[HISS] interface-adjacent H interstitial in the Al2O3/GaN(0001) heterostructure, a-Al2O3 on Ga-face GaN(0001), interface 1, 3.7 Å into the a-Al2O3, 1 O neighbours for q = +1, 1 Al for q = -1 (remark: one site in one model; a metastable level in HSE06; the same calculation in HSE06 missed its lab check): transition level above valence band of GaN (0/-1) = 1.38 eV
[TASK] near-interface Ga dangling bond with three N back-bonds at SiO2/GaN(1-100), GaN side of interface 2, d = 0.7 Å (remark: one site in one model; the same calculation in HSE06 failed its lab check on Si and SiC): transition level above valence band of GaN (+1/0) = 2.43 eV